First-principles data

| Formula | Space group | Case | Theory | Remark | Result |
|---|---|---|---|---|---|
| net reaction MoO$_2$Cl$_2$(gas) + 3 HCOOH(gas) → Mo(solid) + 3 CO$_2$(gas) + 2 HCl(gas) + 2 H$_2$O(gas) | - | - | rev-vdW-DF2 | this method missed its lab check, putting depositions too far uphill | electronic energy of reaction 0.55 eV; free energy change of the reaction at 200 °C, 1 bar of each gas -1.37 eV; free energy change of the reaction at 300 °C, 1 bar of each gas -1.73 eV; free energy change of the reaction at 400 °C, 1 bar of each gas -2.09 eV |
| electron-attachment-induced OCH$_2$CF$_3$ loss from gas-phase GeCl$_3$(OCH$_2$CF$_3$) giving GeCl$_3$⁻ | - | - | B2GP-PLYP-D3(BJ)//ωB97X-D3(BJ) | not checked against measurements | 0 K thermochemical threshold energy -0.08 eV |
| methylated a-SiO$_2$ representing SiOCH, with surface densities of 2.8 nm⁻² for Si-CH$_3$ and 1.4 nm⁻² for OH | - | reaction iPrOH → OiPr* + H* (by O-H scission, opening one of the surface's Si-O bonds; iPrOH = isopropanol), in-plane cell area 1.45 nm², pressure of the gas 10 Pa | transition-state theory on r2SCAN+rVV10 | this method missed its lab check on sticking probabilities; one patch of a glass that a learned potential made; the slab may have a lower form; with estimated vibrations | log10(ν / s⁻¹) of the reaction out of the adsorbed state at 250 °C 11.5; log10[k(250 °C)/s⁻¹] for the adsorbed precursor state reacting -1.9 |
| the Σ9 (111)/(-1-15)[1-10] asymmetric tilt grain boundary in fcc Au | - | - | PBEsol | the same calculation in r2SCAN missed its lab check; may depend on the cell's size | E$_{GB}$ 0.429 J/m^2 |
| a free-standing (101) film of 8 cation layers cut from polar orthorhombic (Pca21) HfO2 | - | polar axis c, with 1 × (OH⁻ added on the positive face and H⁺ added on the negative face) per 36 Å² cell | r2SCAN+rVV10 | not checked against measurements | mean nearest-neighbor cation–anion distance in cation layer 7 from the polarization's positive face 2.124 angstrom; mean nearest-neighbor cation–anion distance in cation layer 8 from the polarization's positive face 2.065 angstrom |
| niobium trialuminide (NbAl$_3$) | I4/mmm | (101) facet, outer planes as cut: Al/Al/Al/Nb at depths of 0.0/0.9/1.8/2.6 Å, axes: 3.8 × 3.8 × 8.6 Å | r2SCAN+rVV10//rev-vdW-DF2 | not checked against measurements | electron work function 4.8 eV |
| F_O in amorphous Ga-Zn oxide (Ga:Zn = 1:1) | - | at an O position whose bonds measured 1.83 and 1.88 Å to Ga and 1.99 Å to Zn before the defect was introduced | HSE06 (relaxed in HSE06) | a learned potential made the glass; not checked against measurements; one site in one model | V_O filling energy per ½F$_2$ (charge 0 vacant, +1 occupied, ε$_F$ at the CBM, negative if energy is released) -3.87 eV; V_O filling energy per ½F$_2$ (charge +2 vacant, +1 occupied, ε$_F$ at the CBM, negative if energy is released) -5.30 eV |
| amorphous In-Ga-Zn oxide (In:Ga:Zn = 5:1:3) | - | O atom (bonded to 2 In and 1 Zn; to 3 In and 1 Zn without the defect; 2.83 Å from the defect) at an O vacancy (charge 0; the missing O was bonded to 3 In and 1 Zn; nearest metals In at 1.7 Å, In at 1.9 Å, Zn at 2.2 Å, In at 2.7 Å and In at 3.5 Å) | r²SCAN | not checked against measurements; a learned potential made the glass; with the core hole its sign may differ | O 1s binding energy shift in the initial-state approximation, relative to the O mean in the pristine film -0.14 eV; initial-state chemical shift of the O 1s XPS binding energy from the same atom's defect-free value -0.20 eV |
| bare amorphous InGaZnO4 | - | C atom (in CH3; bonded to 3 H, and to Ga of the surface) of the adsorbed product of the step AlMe2* → AlMe* + Me* (earlier: AlMe3 monomer dissociates at its bond to Me), coverage 0.86 per nm² | r2SCAN+rVV10 | one small patch, and a learned potential made the glass; the product may have lower forms | d_C-H 1.09 angstrom; d(C–Ga_surf) 1.93 angstrom; vertical distance above the highest heavy atom of the adsorbate-free surface 0.5 angstrom |
| Si(110), with one F on each top Si atom | - | etch step (*Si)(*SiF)2SiF + MeOH(g) → (*Si)(*SiF)2Si(OCH3) + HF(g) (MeOH replacing F), 1.25 nm² cell | transition-state theory on r2SCAN+rVV10 | this method missed its lab check on barriers | log base 10 of the number of barrier crossings per second per open site from the gas at 25 °C and 1 Torr -9.9; log base 10 of the number of barrier crossings per second per open site from the gas at 250 °C and 1 Torr -5.2; log base 10 of the number of barrier crossings per second per open site from the gas at 600 °C and 1 Torr -2.5; log10 of the elementary-step rate constant in s⁻¹ from the adsorbed state at T = 25 °C -7.2; log10 of the elementary-step rate constant in s⁻¹ from the adsorbed state at T = 250 °C 1.1; log10 of the elementary-step rate constant in s⁻¹ from the adsorbed state at T = 600 °C 5.5 |
| H on S's site in free-standing monolayer 1T-ZrS2 | - | - | r2SCAN+rVV10 | depends on the cell's size; a lower bound, as the guest's own compounds aren't counted; not checked against measurements | neutral defect formation energy (Zr-rich, H from H$_2$ gas) -0.10 eV; neutral defect formation energy (S-rich, H from H$_2$ gas) 2.50 eV |
| amorphous In-Zn oxide (In:Zn = 5:1) | - | O atom (bonded to 2 In and 2 Zn; 2.98 Å from the defect) at an O vacancy holding one H (charge +1; as H on metal; the missing O was bonded to 4 In; nearest metals In at 2.0 Å, In at 2.2 Å, In at 2.8 Å, In at 3.0 Å and In at 3.6 Å) | r²SCAN | not checked against measurements; a learned potential made the glass; without the cell's charged background, about 0.2 eV higher per unit of positive charge; with the core hole its sign may differ | O 1s binding energy shift in the initial-state approximation, relative to the O mean in the pristine film 0.30 eV; initial-state chemical shift of the O 1s XPS binding energy from the same atom's defect-free value 0.24 eV |
| single Ru adatom on the Co_0.75Mg_0.25 top layer of Co(0001) | - | - | transition-state theory on RPBE | not checked against measurements; the added element's arrangement is assumed; the prefactor is assumed, and may be tenfold off | rate constant k$_{ex}$(25 °C) per path for exchange with a surface atom 8.3e-11 s⁻¹; rate constant k$_{ex}$(100 °C) per path for exchange with a surface atom 2.9e-06 s⁻¹; rate constant k$_{ex}$(250 °C) per path for exchange with a surface atom 0.45 s⁻¹; rate constant k$_{ex}$(400 °C) per path for exchange with a surface atom 330 s⁻¹ |
| copper (Cu) | Fm$\bar{3}$m | Ru impurity on the (111) surface, surface: vicinal (332) (unreconstructed), step: B (close-packed, triangular microfacet), terrace width: 11.7 Å, line density: 1 Ru/7.6 Å of step, site: substitutional Ru_Cu (top layer, mid-terrace) | r2SCAN+rVV10 on rescaled PBEsol geometries | relaxed with another moment than this method's | Ru site moment, m(Ru) 0.7 μ_B |
| Si-O bond hydrolysis (Zr silicate cluster: Si(OH)$_3$-OZr(OH)$_3$, acid: H$_3$O⁺, solvent: water) | - | associative attack at 1 molar etchant, with 3 more water molecules included explicitly | LC-ωPBE-D3(BJ)/SMD//B3LYP-D4 | this method missed its lab check; in ωB97M-V/SMD it lies below a neighboring minimum, so is no barrier from that side; includes the metal's uptake of water; the metal may hold too few waters; forms with a further bridge, which can be much lower, were left out | relative free energy of the second transition structure (H transfer) at 25 °C, with the sum of the isolated reactants set to zero 10.3 kJ mol⁻¹ |
| wurtzite AlN | P63mc | B on Al's site next to Si on Al's site, in its lowest form at each charge | HSE06 | it may have changed its form; not checked against measurements | formation enthalpy change of the defect in charge state +1 with -2% equibiaxial strain in the (001) plane, Fermi energy at the valence-band edge -716 meV |
| second transition state in the aqueous cleavage of the Si-O bond of Si(OH)3-OAs(OH)2 (a cluster model of arsenic-doped oxide) by OH⁻ | - | 3 further explicit waters, etchant at 1 mol/L, associative path; at this point: Si-O breaks | B3LYP-D4/C-PCM | - | Si–O distance to the leaving group 2.220 angstrom; imaginary-mode frequency ν$_i$ (magnitude) 181 cm⁻¹ |
| electron-induced loss of a singly charged oxygen cation from gas-phase Mo(O)HCl leaving neutral MoHCl and 2 free electrons | - | - | CCSD(T)//ωB97X-D3(BJ) | not checked against measurements; some of this molecule's thresholds have a large triples correction | 0 K thermochemical threshold energy 20.31 eV |
| atomic Si adsorbed on Co/Si-terminated CoSi(100) precovered with 14.1 Si per nm² | - | slab cell with a surface area of 1.56 nm² | rev-vdW-DF2 | this method missed its lab check on clean surfaces; an adsorbed state may be short-lived; the clean surface's cell may differ in width | weakening of adsorption relative to the clean surface (positive if weaker) 0.30 eV |
| ordered Hf$_{0.5}$Zr$_{0.5}$O$_2$ | P2$_1$ | Y$_{\mathrm{Hf}}$, chemically ordered alloy | r2SCAN with HSE06 band edges + a polaron self-interaction correction | a charge may not be stable; less sure for a partly filled d or f shell; the host's gap may be too narrow; the carriers probably lie mostly on the host's atoms; this method missed its lab check | (0/-) level relative to the valence band maximum 0.82 eV; (0/-) level's depth below the conduction band minimum 4.88 eV |
| wurtzite GaN with Sc on 50% of the cation sites | - | (0001) film at -1% biaxial strain, one quasi-random Ga24Sc24N48 cell | r2SCAN+rVV10 | this method missed its lab check | basal-plane high-frequency permittivity ε$_∞$,11, 3 ∥ c 5.85; ε$_∞$,∥ 6.08 |
| hydrogenated amorphous silicon nitride (SiN:H) with 20% H (modelled as Si44N62H26) | - | reaction Si-H + CH3OH → Si-OCH3 + H2 of one molecule with one Si-H bond, at one 1.47 Å bond picked as typical, with the attacked Si bonded to H at 1.47, N at 1.70, N at 1.73 and N at 1.78 Å, and the leaving H to 1 Si, before the molecule comes | r2SCAN+rVV10 | the glass is a bond-switching model | Bader charge on the attacked Si atom 2.99 e; partial charge (Bader) on the leaving H -0.66 e |
| the reaction Ta((CH3)3CN)* → Ta* + (CH3)3CN* on N-terminated ε-TaN(10-11) | - | - | r2SCAN+rVV10//rev-vdW-DF2 | this method puts whole depositions too far uphill | reaction energy at infinite separation of the adsorbed species 0.33 eV |
| clean TiN (100) facet | - | H2O adsorbed on a full inhibitor layer of 3-hexyne (bound by hexyne → C6H9* + ½ H2; 2.8 per nm²), in-plane cell area 1.78 nm² | r2SCAN+rVV10 | this method missed its lab check on layers' densities and losses | energy change on adsorption of the intact molecule (negative if bound) -1.18 eV |